DFT results

[PET-OMat-S (machine-learned potential)] TiS3 (space group P21/m), manganese-on-sulfur substitution (site 1 of 3), 1 in 24 (remark: doubtful: it includes the strain energy of another functional's geometry): substitution energy = 0.55 eV